gaseous TeCl(OEt), name: chloro(ethoxo)tellurium by binary-encounter-Bethe (BEB) theory on G0W0 levels//ωB97X-D3(BJ) (remark: not checked against measurements) → electron energy at the peak of the ionization cross section 68 eV
gaseous XeF3, name: xenon trifluoride by binary-encounter-Bethe (BEB) theory on G0W0 levels//ωB97X-D3(BJ) (remark: not checked against measurements) → electron energy at the peak of the ionization cross section 100 eV
gaseous As(OH), name: hydroxoarsenic by binary-encounter-Bethe (BEB) theory on G0W0 levels//ωB97X-D3(BJ) (remark: not checked against measurements) → electron energy at the peak of the ionization cross section 68 eV
gaseous c-C4H7F, name: fluorocyclobutane by binary-encounter-Bethe (BEB) theory on G0W0 levels//ωB97X-D3(BJ) (remark: not checked against measurements) → electron energy at the peak of the ionization cross section 83 eV
gaseous TeCl(SMe), name: chloro(methanethiolato)tellurium by binary-encounter-Bethe (BEB) theory on G0W0 levels//ωB97X-D3(BJ) (remark: not checked against measurements) → electron energy at the peak of the ionization cross section 60 eV
gaseous B(SiH3)3, name: tris(silyl)borane by binary-encounter-Bethe (BEB) theory on G0W0 levels//ωB97X-D3(BJ) (remark: not checked against measurements) → electron energy at the peak of the ionization cross section 58 eV
gaseous GeMe, name: methylgermanium by binary-encounter-Bethe (BEB) theory on G0W0 levels//ωB97X-D3(BJ) (remark: not checked against measurements) → electron energy at the peak of the ionization cross section 55 eV